{"compound": "V5Sn(100)", "space_group": "Cmmm", "system": "6.5 Å thick", "method": "r2SCAN+D3(BJ)", "surface energy per unit area [J/m^2]": 2.85}
{"compound": "SrFeGa4", "space_group": "Pmma", "system": "substitutional In on the Ga site (4-fold site), 1 in every 16 substituted", "method": "GGA-PBEsol", "density of states N(E) averaged over approximately E_F ± 0.4 eV [states/eV per atom]": 0.632, "spin polarization near the Fermi level [%]": -19.78, "total spin magnetic moment of the cell [μB]": 2.166, "highest spin magnetic moment among all atomic sites [μB]": 0.987}